DFT results

[PBEsol+U] RuAsO4 (I4_1md, No. 109): C11 = 475 GPa, C12 = 13.0 GPa, C13 = 136 GPa, C33 = 586 GPa, C44 = 111 GPa, C66 = 18.2 GPa
[DFT-r2SCAN] Al4InCuSe8 (C2, No. 5), at T = 600 K: κL along a in a single 100 nm grain = 1.5 W/m-K, intragrain lattice thermal conductivity along b for a grain size of 100 nm = 1.6 W/m-K, κL along c in a single 100 nm grain = 1.5 W/m-K
[r2SCAN+rVV10] lanthanum diarsenide (LaAs2) (P2_1/c, No. 14), at T = 600 K: κ_lat = 2.3 W/m-K, isotopically pure lattice thermal conductivity = 2.3 W/m-K, lattice contribution to the thermal conductivity with 100 nm grains = 1.7 W/m-K, phononic thermal diffusivity = 1.4 mm²/s, CV = 1.63 MJ/(m³ K), anharmonic phonon linewidth as a percentage of phonon frequency (weighted by heat capacity) = 2.7
[r2SCAN+rVV10] MgK2Cl4 (I4/mmm, No. 139): Mg–Cl nearest-neighbor distance = 2.45 angstrom, K–Cl nearest-neighbor distance = 3.06 angstrom